r2SCAN with HSE06 band edges predicts that NbZn on amorphous SiO2 (remark: a learned potential made the glass; doubtful) has a hole barrier of 5.25 eV.

r2SCAN with HSE06 band edges predicts that CdTa on top of amorphous SiO₂ (remark: a learned potential made the glass; doubtful) has a hole barrier of 5.56 eV.

r2SCAN with HSE06 band edges gives OsRu on top of amorphous ZrO₂ (remark: a learned potential made the glass; doubtful) a hole barrier of 3.40 eV.

r2SCAN with HSE06 band edges gives TaTc on top of amorphous HfO₂ (remark: a learned potential made the glass; doubtful) a hole barrier of 3.99 eV.

r2SCAN with HSE06 band edges gives Sr on top of amorphous ZrO₂ (remark: a learned potential made the glass; doubtful) a hole barrier of 4.35 eV.

r2SCAN with HSE06 band edges gives Y₃Ta on top of amorphous SiO₂ (remark: a learned potential made the glass; doubtful) a hole barrier of 5.98 eV.

r2SCAN+rVV10 with HSE06 band edges predicts that Pm-3m TbMg(110) on Fm-3m PbSe(110) (remark: this method failed a lab check: a barrier's change between two metals on one substrate; 4f levels left out) has a hole barrier of 0.453 eV.

r2SCAN+rVV10 with HSE06 band edges predicts that Al(100)/Bi₂OS₂(001) (remark: this method failed a lab check: a barrier's change between two metals on one substrate) has a hole barrier of 1.66 eV.